formula, space group, system, theory, remark, isotropic hyperfine interaction with the ²⁹Si nucleus [MHz], anisotropic ²⁹Si hyperfine constant b (A∥ = a + 2b) [MHz]
diamond cubic Si, Fd-3m, "interstitial Nb, charge 0, spin 1/2, about C3v symmetry, nucleus: Si with 4 Si at 2.31 to 2.40 Å and 1 Nb at 2.52 Å, 2.52 Å from the atom with the most spin", PBEsol on HSE06 geometries, "sensitive to the k-mesh; rough, as it's sensitive to the k-mesh; the isotropic part lacks core polarization", -1.89, -0.97
4H-SiC, -, "F(C)–Va(C) center, 4H polytype, charge +2, spin 1/2, on the quasi-cubic site of C and the quasi-cubic site of C, about C1 symmetry, nucleus: Si with 3 C at 1.87 to 1.90 Å and 1 Si at 2.65 Å, with the most spin", PBEsol on HSE06 geometries, the isotropic part lacks core polarization, -215, -29.2